Ca3Sn2PbSe6 in C2/m | DFT-PBEsol | Hill shear modulus 29.64 GPa | Young's modulus (Voigt–Reuss–Hill average) 75.11 GPa | frequency of the highest optical mode at Γ in the computed cell 177.0 cm⁻¹ | mixing enthalpy with respect to P4/mmm CaPbSe$_{2}$ and P4/mmm CaSnSe$_{2}$ 0.477 meV atom⁻¹ | Poisson's ratio (Hill) 0.267 | polycrystalline longitudinal sound velocity 4.132 km/s
BeZnS$_{2}$ in #115 | PET-OMat-S (machine-learned potential) | Hill shear modulus 45.58 GPa | Young's modulus (Voigt–Reuss–Hill average) 114.9 GPa | elastic stiffness c11 147.1 GPa | elastic stiffness c12 29.83 GPa | elastic stiffness c13 59.96 GPa | elastic stiffness c33 125.3 GPa
Ti2Pt3 in C2/m | MACE-MPA-0 (machine-learned potential) | Hill shear modulus 76.02 GPa | Young's modulus (Voigt–Reuss–Hill average) 203.1 GPa | Poisson's ratio (Hill) 0.336 | polycrystalline longitudinal sound velocity 4.607 km/s | aggregate shear-wave velocity V$_{S}$ 2.292 km/s | elastic-constant Debye temperature T$_{D}$ 306.3 K
LuTi$_{2}$TaO$_{8}$ in #119 | DFT-PBEsol | Hill shear modulus 61.31 GPa | Young's modulus (Voigt–Reuss–Hill average) 166.9 GPa | elastic stiffness c11 341.0 GPa | elastic stiffness c12 103.8 GPa | elastic stiffness c13 131.8 GPa